gas-phase reaction ZrEt4 → ZrEt3 + Et / a collision-limit estimate on ωB97M(2)//PBE0-D3(BJ) (remark: not checked against measurements) / log₁₀ of the upper-bound high-pressure-limit rate coefficient in s⁻¹ at 200 °C -12.5 / log₁₀ of the upper-bound high-pressure-limit rate coefficient in s⁻¹ at 300 °C -6.9 / log₁₀ of the upper-bound high-pressure-limit rate coefficient in s⁻¹ at 400 °C -2.9
ferroelectric LiTaO3 (space group R3c, rhombohedral), interstitial Zn (Zn_i), in the growth that favours it most, with chemical potentials relative to the elements of 0 eV for Zn / r2SCAN with HSE06 band edges (remark: a lower state may be missing; the guest may have taken a host atom's site; not checked against measurements) / defect formation energy at the valence band maximum (q = +2) -6.38 eV / midgap formation energy -0.94 eV
the gas-phase dissociative ionization e⁻ + GeCl → Ge⁺ + Cl + 2 e⁻ / PBE0-D3(BJ)//ωB97X-D3(BJ) (remark: not checked against measurements) / thermodynamic energy threshold E_thr at 0 K 11.92 eV
[Ga(HO2)2(H2O)4]+ in water, octahedral, singlet, ligand bound by 2 O, protonated at O ×2; ligand, in any protonation state: peroxide / ωB97M-V/SMD//B3LYP-D4 with no outer waters / ε_HOMO -10.053 eV / ε_LUMO (orbital may be diffuse) 0.440 eV / implicit solvation energy -376.4 kJ/mol / dipole moment in the center-of-mass frame 4.26 D
the reaction Al(N(CH3)2)Br2* → AlBr2* + N(CH3)2* on Al-terminated Al3Ta(110) / harmonic transition-state theory on r2SCAN+rVV10//rev-vdW-DF2 (remark: the same calculation in rev-vdW-DF2 missed its lab check on barriers) / log₁₀ of the forward rate constant kf (s⁻¹) at 200 °C 1.0 / log₁₀ of the forward rate constant kf (s⁻¹) at 300 °C 3.2 / log₁₀ of the forward rate constant kf (s⁻¹) at 400 °C 4.7 / common logarithm of the rate constant of the back reaction in s⁻¹ per site, at 300 °C and unit coverages 8.4 / log10 of the reaction probability per gas-surface collision at 300 °C 0.0
diamond-cubic Ge, Ir substitutional (Ir_Ge), at the measured lattice, charge +1 / r2SCAN / mean Bader charge on 4 Ge atoms at 2.4 Å from the defect centre 0.17 e / mean Bader charge on 11 Ge atoms at 4.0 Å from the defect centre 0.00 e
methylated amorphous SiO2 (a model of SiOCH), with 2.8 Si-CH3 and 1.4 OH per nm², reaction Mo(PhEt)2 → Mo(PhEt)* + PhEt (Mo(PhEt)2 = bis(ethylbenzene)molybdenum), 1.45 nm² cell / optB88-vdW//r2SCAN+rVV10 (remark: r2SCAN+rVV10 missed its lab check on barriers; a higher saddle may lie on the way; a lower path may exist; an approximate top, which may be no true saddle; one patch of a glass that a learned potential made; the saddle covers only part of the step; the saddle may be that of another motion; the slab may have a lower form) / Ea from the adsorbed state 2.28 eV / ΔETS (vs. separated reactants) 1.18 eV
gaseous Zr(NEt2)2, name: bis(diethylamido)zirconium / PBE0-D3(BJ)//ωB97X-D3(BJ) (remark: not checked against measurements; a ground state's spin is unsure) / adiabatic ionization potential with rearrangement of the cation 4.94 eV / vertical first electron affinity 0.21 eV / adiabatic electron affinity 0.33 eV
wurtzite GaN alloyed with Y at 16.7% of the cation sites, (0001) film at 0% biaxial strain, one quasi-random Ga40Y8N48 cell, single domain / LDA (remark: not checked against measurements) / piezoelectric stress constant e33 1.43 C/m2 / piezoelectric stress constant e31 -0.62 C/m2 / piezoelectric stress constant e15 -0.37 C/m2 / piezoelectric stress constant e31,f of a clamped thin film -1.21 C/m2
scandium–strontium neutral-atom pair in isolation, lowest electronic state found, relative to the separate atoms / scalar-relativistic CCSD(T) (remark: not checked against measurements) / interaction energy ΔE_int at 0.4 Å 2707.2 eV / interaction energy ΔE_int at 0.45 Å 1916.4 eV / interaction energy ΔE_int at 0.5 Å 1403.5 eV / interaction energy ΔE_int at 0.6 Å 819.2 eV / interaction energy ΔE_int at 0.7 Å 509.6 eV / interaction energy ΔE_int at 0.8 Å 325.1 eV
indium–bismuth neutral-atom pair in isolation, lowest electronic state found, relative to the separate atoms / scalar-relativistic CCSD(T) (remark: not checked against measurements; lacks spin-orbit coupling, which matters here) / interaction energy ΔE_int at 1.2 Å 147.1 eV / interaction energy ΔE_int at 1.3 Å 94.85 eV / interaction energy ΔE_int at 1.4 Å 61.54 eV / interaction energy ΔE_int at 1.5 Å 40.07 eV / interaction energy ΔE_int at 1.6 Å 26.08 eV / interaction energy ΔE_int at 1.8 Å 10.72 eV
a free-standing (101) film of 5 cation layers cut from tetragonal (P42/nmc) Hf0.5Zr0.5O2, indexed on a 3.6 × 3.6 × 5.2 Å cell, Hf and Zr in alternate planes, with 4 H2O taken up on each face per 45 Å² cell / r2SCAN+rVV10 (remark: not checked against measurements) / parent bulk phase energy with the monoclinic (P21/c) bulk set to zero 94.9 meV per cation
the gas-phase ion-pair formation e⁻ + Ru(NH2)3 → Ru(NH2)2⁺ + NH2⁻ + e⁻ / ωB97M-V//ωB97X-D3(BJ) (remark: not checked against measurements) / thermodynamic energy threshold E_thr at 0 K 9.91 eV
substitutional Re at the Mo site in a freestanding 2H-MoS2 monolayer under a tensile biaxial strain of 2% / r2SCAN+rVV10 (remark: depends on the cell's size; a lower bound, as the guest's own compounds aren't counted; not checked against measurements) / Mo-rich formation energy for charge state q = 0, with rhenium supplied from its hcp metal 1.79 eV / S-rich formation energy for charge state q = 0, with rhenium supplied from its hcp metal -0.95 eV
the aqueous conversion of [Ce(C6H5O7)(H2O)6] (capped square antiprismatic, doublet, ligand bound by 1 alcohol OH and 2 carboxyl O, protonated at coordinated alcohol O) to [Ce(C6H5O7)(H2O)5] (dodecahedral, doublet, ligand bound by 1 alcohol OH and 2 carboxyl O, protonated at coordinated alcohol O), balanced by liquid water; ligand, in any protonation state: citrate / PBE0-D3(BJ)/SMD//B3LYP-D4 with no outer waters (remark: not checked against measurements) / standard Gibbs free energy change at 25 °C -7.8 kJ/mol
diffusion of the As interstitial or interstitialcy along the Σ5 (210)[001] symmetric tilt grain boundary in diamond-cubic Si, charge 0 / HSE06 (remark: not checked against measurements) / migration energy along [001] 0.99 eV / migration energy along [1-20] 1.71 eV / lowest activation energy for migration along the boundary minus that in the bulk 0.81 eV / migration barrier in the easiest direction minus the bulk's, plus the segregation energy -0.97 eV
clean (111) facet of Cu, bis(ethylcyclopentadienyl)ruthenium adsorbed on a full inhibitor layer of HCOOH (bound by HCOOH → CHO2* + ½ H2; 6.7 per nm²), 1.48 nm² cell, gas at 10 Pa / transition-state theory on r2SCAN+rVV10 (remark: not checked against measurements; with estimated vibrations) / log10 of the equilibrium site occupancy (fraction of sites) by the intact molecule at 250 °C, neglecting reactions -5.7
gas-phase dissociation SiH(NMe2) → Si(NMe2) + H / ωB97M-V//ωB97X-D3(BJ) (remark: not checked against measurements) / BDE(0 K) 3.26 eV
fourth transition state in the aqueous cleavage of the Ge-O bond of GeF3-OGe(OH)3 (a cluster model of GeO2) by F⁻, 3 further explicit waters, etchant at 1 mol/L, associative path; at this point: Ge-O breaks / ωB97M-V/SMD//B3LYP-D4 / Wiberg index of the scissile Ge–O bond to the leaving group 0.04 / central Ge atomic charge (IAO) 1.90 e / partial charge on the leaving oxygen from intrinsic atomic orbital analysis -0.88 e
substitutional B on one Si site 5.6 Å below the Si-terminated ZrSi2(021) surface, axes c < a < b / RPBE on rescaled rev-vdW-DF2 geometries (remark: the same calculation in rev-vdW-DF2 missed its lab check on pure metals) / ΔE for host + BH3(g) → host with B in place of one Si + 3/2 H2(g) + Si(s) -0.25 eV
Al3Sc (space group Pm-3m), free-standing 0.93 nm diameter [111] nanowire, 28 atoms per repeat, as Al21Sc7 / r2SCAN (remark: magnetic here, unlike the bulk, perhaps spuriously; another spin state competes) / Fermi-level DOS per atom 0.459 states/(eV atom)
amorphous InGaZnO4, O atom (bonded to 2 In, 1 Ga and 1 Zn; 3.75 Å from the defect) at an O vacancy (charge +2; the missing O was bonded to 3 In and 1 Ga; nearest metals Ga at 2.2 Å, In at 2.2 Å, In at 2.3 Å, In at 2.6 Å and Ga at 3.4 Å) / r2SCAN (remark: such values missed their lab check; a learned potential made the glass) / C_Q (e²qQ/h) of ¹⁷O 3.57 MHz / quadrupolar asymmetry 0.40
Mo(CO)2/MoSi2(10-11) (hexagonal phase, Si termination) / optB88-vdW//rev-vdW-DF2 (remark: the same calculation in rev-vdW-DF2 missed its lab check; the surface itself rearranges) / reaction energy to form it from solid molybdenum and gaseous CH4, H2O and H2 2.82 eV
gas-phase dissociative ionization e⁻ + ZrCl3(StBu) → ZrCl3⁺ + StBu + 2 e⁻ / r2SCAN-D4//ωB97X-D3(BJ) (remark: not checked against measurements) / thermodynamic energy threshold E_thr at 0 K 11.39 eV